Calculated properties

DFT-PBEsol predicts that Co2GdGe2 (space group I4/mmm) (using the NpCo2Ge2 cell parameters) has a net magnetization of 1.42 Bohr magnetons per atom.

PET-OMat-S (machine-learned potential) gives NbV3CN3 (space group P3m1) an elastic stiffness constant C44 of 186.6 GPa, a VRH Poisson's ratio of 0.238, a polycrystalline longitudinal sound velocity of 9.324 km/s, a polycrystalline transverse sound velocity of 5.466 km/s and a Debye temperature (elastic) of 852.4 K.

SCAN0 predicts that AgScBaSe3 (space group P2_1/m) (+0.8% isotropic strain within the (001) plane) has a calculated minimum direct band gap of 2.548 eV.

DFT-PBEsol predicts that delafossite PdRhO2 (uniaxial [0001] strain of -0.8%) has a volume per atom of 11.8 Å³/atom.

DFT-HSE06 gives Pd4Au (space group I4/mmm) (remark: doubtful: it relaxed to a cell whose proportions differ from the given one's by over 8%) a volume per atom of 15.4 Å³/atom.

DFT (LDA) predicts that Ga3Se3S (space group R-3m) has an elastic stiffness constant C33 of 122.4 GPa, an elastic stiffness constant C44 of 18.72 GPa, a VRH Poisson's ratio of 0.368, a polycrystalline longitudinal sound velocity of 4.285 km/s, a polycrystalline transverse sound velocity of 1.959 km/s and a Debye temperature (elastic) of 238.4 K.

DFT-r2SCAN gives Zr4C3O (space group R-3m) a density of 6.699 g/cm³, an avg. NN distance r_NN of 2.295 Å, an a-axis length of 3.325 Å, a lattice parameter c of 32.38 Å and an average distance from the Zr site to its 6 nearest neighbors of 2.349 Å.

AM05 predicts that CuPdPtCo (space group P4mm) (↑↑↓ spin order) has a N(E) within ~0.4 eV of E_F of 1.201 states/eV per atom, a spin polarization ratio near the Fermi energy of -12.13 %, a highest spin magnetic moment among all atomic sites of 1.869 μ_B and a ΔE with respect to the parallel-spin start of 186.5 meV per Co atom.

DFT-PBEsol gives Pt3ZrSr2Sb4 (space group P-4m2) a calculated electronic band gap of 0.00 eV.

SG4 predicts that AuAg3S2 (space group R32) has an elastic stiffness constant C13 of 37.89 GPa, an elastic stiffness constant C33 of 65.51 GPa, an elastic stiffness constant C44 of 0.69 GPa and a VRH Poisson's ratio of 0.462.

SevenNet-l3i5 (machine-learned potential) predicts that PbCu2AgSe4 (space group I-42m) has a ΔE_f of -0.16 eV/atom.

DFT-HSE06 gives Ag4CaBa3Se2Te2F4 (space group I4mm) (+0.8% isotropic strain within the (001) plane) an out-of-plane strain normal to (001) of -1.066 %.

DFT (LDA) gives MgTiFe4 (space group F-43m) (-0.5% uniaxial strain along [111]) a net magnetization of 0.78 Bohr magnetons per atom.

DFT-PBEsol gives NiCoIn2Sb2 (space group R3m) a volume per atom of 19.3 Å³/atom.

SCAN gives AgPt2Mg4 (space group R-3m) (-0.8% isotropic strain within the (0001) plane) a N(E) within ~0.2 eV of E_F of 0.345 states/eV per atom.

SOGGA11 predicts that Zr2FeZn3 (space group P63/mmc) has a N(E) within ~0.4 eV of E_F of 1.054 states/eV per atom and a spin polarization ratio near the Fermi energy of -17.02 %.